r2SCAN-D4//ωB97X-D3(BJ) predicts that the reaction B(OH)<sub>3</sub>(g) → B(OH)<sub>2</sub>(g) + OH(g) (remark: not checked against measurements) has a bond dissociation energy (BDE) at 0 K of 6.03 eV.
ωB97M-V//ωB97X-D3(BJ) gives the gas-phase dissociation EtCpH → C6H7 (SMILES [CH2]C1=CC=CC1) + CH3 (parent molecule: 1-ethylcyclopentadiene) (remark: not checked against measurements) a bond dissociation energy (BDE) at 0 K of 2.96 eV.
r2SCAN-D4//ωB97X-D3(BJ) predicts that the gas-phase dissociation Hdmap → (CH3)2NCH2CHCH3 + OH (parent molecule: 1-dimethylamino-2-propanol) (remark: not checked against measurements) has a bond dissociation energy (BDE) at 0 K of 3.82 eV.
B2GP-PLYP-D3(BJ)//ωB97X-D3(BJ) gives cleavage of the GaI<sub>2</sub>–F bond in gas-phase GaFI<sub>2</sub> (remark: not checked against measurements) a bond dissociation energy (BDE) at 0 K of 5.03 eV.
B2GP-PLYP-D3(BJ)//ωB97X-D3(BJ) gives the gas-phase dissociation InH2(NHMe) → InH2 + NHMe (remark: not checked against measurements) a bond dissociation energy (BDE) at 0 K of 3.00 eV.
B2GP-PLYP-D3(BJ)//ωB97X-D3(BJ) gives the gas-phase dissociation AlMe2(NMe2) → AlMe(NMe2) + CH3 (remark: not checked against measurements) a bond dissociation energy (BDE) at 0 K of 3.49 eV.
r2SCAN-D4//ωB97X-D3(BJ) predicts that the gas-phase dissociation Al(tBu)Cl2 → AlCl2 + tBu (remark: not checked against measurements) has a bond dissociation energy (BDE) at 0 K of 2.65 eV.
CCSD(T)//ωB97X-D3(BJ) predicts that the unimolecular decomposition of AlCl₂(NSi₂H₆)(g) to AlCl(NSi₂H₆)(g) and Cl(g) (remark: not checked against measurements) has a bond dissociation energy (BDE) at 0 K of 5.04 eV.
ωB97M-V//ωB97X-D3(BJ) predicts that cleavage of the C<sub>6</sub>F<sub>5</sub>–H bond in gas-phase C<sub>6</sub>HF<sub>5</sub> (parent molecule: pentafluorobenzene) (remark: not checked against measurements) has a bond dissociation energy (BDE) at 0 K of 5.10 eV.
B2GP-PLYP-D3(BJ)//ωB97X-D3(BJ) predicts that the gas-phase dissociation TiCl3(OAc) → TiCl2(OAc) + Cl (remark: not checked against measurements) has a bond dissociation energy (BDE) at 0 K of 3.40 eV.
ωB97M-V//ωB97X-D3(BJ) gives the gas-phase dissociation ZnEt(nPr) → ZnEt + nPr (remark: not checked against measurements) a bond dissociation energy (BDE) at 0 K of 2.86 eV.
PBE0-D3(BJ)//ωB97X-D3(BJ) gives the reaction TiCl(OH)(g) → TiCl(g) + OH(g) (remark: not checked against measurements) a bond dissociation energy (BDE) at 0 K of 5.11 eV.